Calculated properties

Compound, Space group, Case, Method, Remark, Result
dissociative ionization of gaseous In(CF3)3 by electron impact to give In(CF3)2 + CF3⁺ + 2 e⁻, -, -, r2SCAN-D4//ωB97X-D3(BJ), not checked against measurements, thermochemical threshold energy at 0 K 11.29 eV
perovskite SrTiO3, -, "(110) film at -2% biaxial strain, space group Imm2", DFT-PBEsol, not checked against measurements, strain energy relative to the stress-free cell 44.6 meV per formula unit; mean in-plane stress (positive if tensile) -6.7 GPa
cubic diamond (C), -, "substitutional Ir (IrC), energetically preferred configuration in each charge state", DFT-HSE06, -, "change in formation energy at a hydrostatic volume change of -1.5% (charge +1, Fermi level at the valence band top) 586 meV; change in formation energy at a hydrostatic volume change of +1.5% (charge +1, Fermi level at the valence band top) -568 meV; change in formation energy at -2% biaxial strain in the (001) plane in the most favourable orientation (charge +1, Fermi level at the valence band top) 1539 meV; change in formation energy at +2% biaxial strain in the (001) plane in the most favourable orientation (charge +1, Fermi level at the valence band top) -1060 meV; change in formation energy at -1% strain under uniaxial stress along [110] in the most favourable orientation (charge +1, Fermi level at the valence band top) 391 meV; change in formation energy at +1% strain under uniaxial stress along [110] in the most favourable orientation (charge +1, Fermi level at the valence band top) -269 meV"
a-C:H with 36 at.% H (modeled as C96H54), -, "one Xe atom, transition state at the bottleneck of one cell, ring of 24 C atoms, centered 1.79 Å from the nearest atom of the unperturbed glass, shortest contact Xe–H 2.27 Å", r2SCAN+rVV10, the glass is a bond-switching model, Bader charge of Xe 0.06 e; largest displacement of an atom of the glass 0.93 Å; strain energy of the glass 1.34 eV
Si, "Fd-3m, cubic", "60° perfect dislocation, Burgers vector 1/2⟨110⟩, line along ⟨110⟩, glide plane (111), core structure: glide set, with a 5/7 ring and its core atoms paired along the line, dipole array with cores 18 Å apart", DFT-r2SCAN, not checked against measurements, line energy (core and elastic parts) 1.094 eV/Å; prelogarithmic elastic factor 0.602 eV/Å; excess volume per unit length 1.2 Å³/Å
reduced-density amorphous InGaZnO4 (ρ = 5.24 g cm⁻³), -, "Zn atom (bonded to 3 O and 1 H; to 4 O without the defect; 1.91 Å from the defect) at an O vacancy holding two H (charge 0; as two H on metals; the missing O was bonded to 2 Ga and 1 Zn; nearest metals Ga at 1.9 Å, Zn at 2.1 Å, Ga at 2.2 Å, In at 3.4 Å and Ga at 3.7 Å)", LAK on r2SCAN geometries, such values missed their lab check; a learned potential made the glass, quadrupole coupling C_Q of ⁶⁷Zn 34.7 MHz
hydrolytic cleavage of the silicon–nitrogen bond of the SiCN model compound Si(CH2SiH3)(OH)2-NHSiH3 by H2O in an aqueous medium, -, "+3 explicit H2O, pure H2O, direct, no adduct", r2SCAN-D4/SMD//B3LYP-D4, this method missed its lab check; the change with temperature is unreliable; ωB97M-V's Si-N barriers are far below those from measured etch rates, "log10 of the Eyring rate per bond in s⁻¹ (80 °C, in pure water) -1.3; log10 of the Eyring rate per bond in s⁻¹ (160 °C, in pure water) -0.3"
wurtzite Al0.75Sc0.25N with 16.7% Ga on the cation sublattice, -, "(0001) thin film, +3% epitaxial strain, one Al28Sc12Ga8N48 SQS supercell, lowest unconstrained path found for ferroelectric switching of 48 f.u.", HSE06 on r2SCAN+rVV10 geometries, not checked against measurements, switching barrier 58.1 meV per formula unit